First-principles data

## C4H4O2 (space group P21), at 2 GPa
DFT (LDA) results
CBM effective mass: 1.64 m_0

## B5PN2Sb2 (space group I-4m2)
vdW-DF results
heat of formation: 0.33 eV/atom

## MgDy2S3 (space group P-3m1, #164)
hybrid DFT (HSE06) results
volume per atom: 21.7 Å³/atom

## Se (space group R-3m, #166)
r²SCAN+D3(BJ) results
density: 5.093 g/cc
average nearest-neighbor distance: 2.158 Å
unit-cell edge length c: 15.26 Å
mean first-shell distance ⟨R⟩ for the Se site: 2.158 Å
experiment: Se (phase not stated): density 4.8 g/cm³ (given as specific gravity)

## Hf2AuNiCu2In2 (space group P-4m2, #115)
hybrid DFT (HSE06) results
bulk modulus B: 138 GPa

## ScICl (space group P1), -1.5% biaxial strain in the (001) plane
r²SCAN+D3(BJ) results
lattice constant a: 7.371 Å
b-axis length: 7.477 Å
unit-cell edge length c: 7.838 Å
density: 4.007 g/cc
average nearest-neighbor distance: 2.680 Å
smallest first-neighbour distance of chlorine: 2.539 Å

## AlB2-type CrB2 (space group P6/mmm)
LAK results
heat of formation: -0.29 eV/atom
experiment: formation enthalpy -0.448 eV/atom (C32, hexagonal)

## N3Cl (space group Cmc21, #36), pressure: 1 GPa
DFT (r2SCAN) results
CBM effective mass: 1.51 m_0